At the DFT (PBEsol) level, trigonal Ta2V4C3N3 (P3m1, trigonal) shows a room-temperature resistivity of 49.0 μΩ cm.

According to DFT (PBEsol), tetragonal MgHf2Zr (P4mm, tetragonal) has a K_0 of 80 GPa.